Calculations on neutral antisite W on the Ti sublattice (W_Ti) (site 2 of 2) in Ti3WSi8 [C2, monoclinic] (36-atom host supercell) with r2SCAN yield a mean outward shift of the defect site's first shell of neighbours of -0.020 Å and a largest shift of a host atom of 0.225 Å.
Calculations on neutral antisite Ru on the Sb sublattice (Ru_Sb) in half-Heusler TaRuSb (24-atom host supercell) with r2SCAN yield a mean outward shift of the defect site's first shell of neighbours of -0.062 Å and a largest shift of a host atom of 0.062 Å.
With PBEsol, we obtain for a neutral Si-site vacancy (V_Si) in MoSiC2 [P-4m2, tetragonal] (32-atom host supercell) a mean outward shift of the defect site's first shell of neighbours of 0.385 Å and a largest shift of a host atom of 0.385 Å.
Calculations on a neutral Pd-site vacancy (V_Pd) (next to 5 Al, 6 Pd and 2 Si) in Pd4Al3Si [R3, rhombohedral] (32-atom host supercell) with PBE yield a mean outward shift of the defect site's first shell of neighbours of -0.049 Å and a largest shift of a host atom of 0.118 Å.
With PBE, we obtain for neutral antisite Mo on the W sublattice (Mo_W) in ordered W0.5Mo0.5 [P4/mmm, tetragonal] (+0.75% biaxial strain in the (001) plane, 32-atom supercell) a mean outward shift of the defect site's first shell of neighbours of -0.002 Å and a largest shift of a host atom of 0.002 Å.
With PBEsol, we obtain for a neutral O-site vacancy (V_O) (next to 2 Hf and 2 Ti) in ordered Hf0.5Ti0.5O2 [Pc, monoclinic] (24-atom host supercell) a mean outward shift of the defect site's first shell of neighbours of 0.018 Å and a largest shift of a host atom of 0.470 Å.
With r2SCAN, we obtain for a neutral vanadium-site vacancy (v_V) in A15 trivanadium silicide (32-atom host supercell) a mean outward shift of the defect site's first shell of neighbours of 0.011 Å and a largest shift of a host atom of 0.186 Å.
With PBE, we obtain for a neutral Sc-site vacancy (V_Sc) (site 3 of 4) in GaSc2N3 [P3m1, trigonal] (36-atom host supercell) a mean outward shift of the defect site's first shell of neighbours of 0.097 Å and a largest shift of a host atom of 0.192 Å.
Calculations on a neutral W-site vacancy (V_W) in NbWMo2 [Cmm2, orthorhombic] (36-atom host supercell) with PBE yield a mean outward shift of the defect site's first shell of neighbours of -0.017 Å and a largest shift of a host atom of 0.054 Å.
With PBE, we obtain for a neutral B vacancy in YScB2O6 [R-3] (40-atom cell) a mean outward shift of the defect site's first shell of neighbours of 0.031 Å and a largest shift of a host atom of 0.533 Å.
With PBEsol, we obtain for a neutral Zr-site vacancy (V_Zr) in cubic Laves phase ZrZn2 (24-atom host supercell) a mean outward shift of the defect site's first shell of neighbours of -0.023 Å and a largest shift of a host atom of 0.213 Å.
With PBE, we obtain for neutral antisite Si on the Ge sublattice (Si_Ge) in ordered Sn0.5Ge0.25Si0.25 [R3m, rhombohedral] (28-atom host supercell) a mean outward shift of the defect site's first shell of neighbours of -0.040 Å and a largest shift of a host atom of 0.041 Å.